According to HSE06, Cs3BS3 in P21/c has a computed band gap of 3.51 eV.
At the r²SCAN level, Sr2(PO4)Cl in Pbcm shows a computed band gap of 5.76 eV.
At the r²SCAN level, Ba2HfF8 in Pnma shows a computed band gap of 7.66 eV.
According to HSE06, Ac2Mn2O3Se2 in I4/mmm has a computed band gap of 2.68 eV.
According to r²SCAN+U, LiMn2O2(SO4)2 in P1 has a computed band gap of 0.25 eV.
At the HSE06 level, KMgInCl6 in P-31c shows a computed band gap of 5.40 eV.
According to HSE06, Mg4VN4 in P-1 has a computed band gap of 0.43 eV.
According to r²SCAN, BaCa2Ga in P4/mmm has a computed band gap of 0.00 eV.